{"compound": "Ti4Zr3As4", "space_group": "Immm", "system": "neutral point defect Zr_i, 33-atom host supercell, chemical potentials taken from the elemental phases", "method": "MACE-MPA-0 (machine-learned potential)", "formation energy [eV]": 2.7}
{"compound": "PdZrSi", "space_group": "Pnma", "system": "neutral point defect V_Si, 24-atom host supercell, chemical potentials taken from the elemental phases", "method": "PET-OMat-S+D3(BJ) (machine-learned potential)", "formation energy [eV]": 3.4}
{"compound": "Ga6P3As2Sb", "space_group": "Pm", "system": "neutral F interstitial, 24-atom cell, from the pure elements", "method": "LDA", "remark": "doubtful: it includes the strain energy of another functional's geometry", "formation energy [eV]": -2.4}
{"compound": "CuPt3Ca3", "space_group": "Cmcm", "system": "neutral point defect V_Ca (14-fold site), 42-atom host supercell, chemical potentials taken from the elemental phases", "method": "r²SCAN", "formation energy [eV]": 3.1}
{"compound": "Ru9WTa2", "space_group": "P4/mmm", "system": "neutral point defect V_Ta, 48-atom host supercell, chemical potentials taken from the elemental phases", "method": "optB86b-vdW", "remark": "doubtful: it includes the strain energy of another functional's geometry", "formation energy [eV]": 4.6}
{"compound": "HfPtPd2", "space_group": "Cmcm", "system": "neutral Hf vacancy, 32-atom cell, from the pure elements", "method": "r²SCAN", "formation energy [eV]": 4.8}
{"compound": "CuSr2Si", "space_group": "R3m", "system": "neutral point defect H_i, 28-atom host supercell, chemical potentials taken from the elemental phases", "method": "r²SCAN+SOC", "formation energy [eV]": -0.5}
{"compound": "Sn3Pb4S7", "space_group": "Imm2", "system": "neutral point defect V_Pb (site 3 of 4), 28-atom host supercell, chemical potentials taken from the elemental phases", "method": "PET-OMat-S (machine-learned potential)", "formation energy [eV]": 1.5}